MgAg2MnO4 (P2/m, no. 10), neutral Mn monovacancy, 32-atom simulation cell | r2SCAN meta-GGA | mean outward NN displacement Δr around the defect: 0.352 Å | largest atomic shift in the host crystal: 0.400 Å
PuZn2 (Fd-3m, no. 227), W-for-Pu substitution, 1 out of 8 | HSE06 hybrid DFT | DOS near E_F (about ±0.4 eV): 0.502 states/eV per atom | spin polarisation of the electronic states near the Fermi level: 9.64 % | net μ_spin per cell: 41.31 μ_B | largest single-site spin moment (m_max): 5.366 μ_B
BaLaNi2As2 (P-3m1), Sb substituting for As, 1 in 8 | r2SCAN meta-GGA | lattice parameter a: 4.178 Å | lattice constant c: 9.012 Å | avg. dopant–NN distance (3 neighbors): 2.533 Å | change in average atomic volume: 2.082 %
MnAl (P4/mmm, no. 123), (1 0 1) facet, 12.8 Å thick film | r2SCAN meta-GGA | E_vac − E_F: 4.69 eV
Sc3Ni2In4 (P-6), neutral Ni-on-In antisite (11-fold site), 27-atom cell, from the pure elements | DFT (PBEsol) (remark: doubtful) | formation energy: 0.26 eV
In6Al2N5P3 (P1), Ge substituting for Al (next to 1 N), 1 in 4 | BEEF-vdW | DOS near E_F (about ±0.4 eV): 0.090 states/eV per atom
Ti3CuZn2 (P4/mmm, no. 123), (1 1 0) facet, 5.9 Å thick film | HSE06 hybrid DFT | E_vac − E_F: 3.80 eV
SrSn5 (Immm, no. 71) | DFT (PBEsol) (remark: without LO-TO splitting) | highest Γ-point phonon frequency: 136 cm^-1
GaAlNP (P3m1, no. 156) | PET-OMat-S (machine-learned potential) | Voigt–Reuss–Hill shear modulus: 52.00 GPa | aggregate Young's modulus Y (VRH): 132.7 GPa | elastic constant C11: 164.6 GPa | elastic constant C12: 54.71 GPa | elastic constant C13: 55.78 GPa | elastic constant C33: 238.7 GPa
SrRh2Sn2 (Cmme, no. 67) | HSEsol | DOS near E_F (about ±0.4 eV): 0.432 states/eV per atom
In3Ga2AlN6 (P2, no. 3), C-for-N substitution (next to 2 Ga and 2 In), 1 out of 12 | SevenNet-l3i5 (machine-learned potential) | substitutional energy: 2.49 eV
V3Ir (Fm-3m), neutral V vacancy (next to 8 V), 32-atom cell | r2SCAN meta-GGA | DOS near E_F (about ±0.4 eV): 0.714 states/eV per atom
LaRuIrB2 (I-4m2, no. 119), Mn-for-Ru substitution, 20% Mn-doped | HSE06 hybrid DFT | DOS near E_F (about ±0.4 eV): 0.286 states/eV per atom
MgOsO4 (Cmmm, no. 65), (0 1 0) facet, 6.5 Å thick film | HSE12+SOC (remark: doubtful: it includes the strain energy of another functional's geometry) | specific surface energy: 0.67 J/m2
Rb2TcBr2I4 (C2/m, no. 12), (0 0 1) facet, 12.6 Å thick film | HSE06 hybrid DFT | DOS near E_F (about ±0.2 eV): 0.501 states/eV per atom
Sc6Cu5Zn (Cmmm, no. 65), (0 1 0) facet, 13.7 Å thick film | r2SCAN meta-GGA | E_vac − E_F: 3.63 eV
Ge3Si (Pm), neutral Si vacancy (site 3 of 4), 64-atom cell, Si-rich | HSE06 hybrid DFT (remark: doubtful: it includes the strain energy of another functional's geometry) | formation energy: 3.13 eV
Bi4Sb2SeTe8, neutral Se-on-Sb antisite in a sheet, 30-atom cell | HSE06 hybrid DFT (remark: doubtful) | E_vac − E_F: 5.15 eV
Al2B4N5As (R3, no. 146), Cd-for-Al substitution (site 2 of 2), 1 out of 8 | r2SCAN meta-GGA | substitutional energy: 5.72 eV
Hf2TaIr (P4/mmm), (110) surface, 9.2 Å film | r2SCAN meta-GGA | mean distance to the closest neighbouring atom: 2.762 Å | z_max − z_min of the slab's atomic positions: 7.025 Å | shortest nearest-neighbor distance: 2.703 Å
LiMnPO4 (Cmcm, no. 63) | PBEsol+DMFT (remark: not the ground state) | highest long-lived on-site d-electron moment in the paramagnetic (PM) phase: 4.864 μ_B | maximum instantaneous local moment of a d shell: 4.877 μ_B
RhPdZnAl (P4mm, no. 99), (1 1 0) facet, 6.4 Å thick film | HSE06 hybrid DFT | E_vac − E_F: 4.64 eV
BaAuSn (P63/mmc) | r2SCAN meta-GGA | DOS near E_F (about ±0.2 eV): 0.926 states/eV per atom
Ti5ZnSb2 (I4/mcm, no. 140) | r2SCAN meta-GGA | lattice parameter a: 10.43 Å | lattice constant c: 5.171 Å | mass per unit volume: 6.477 g/cc | mean distance to the closest neighbouring atom: 2.696 Å | shortest nearest-neighbor distance: 2.585 Å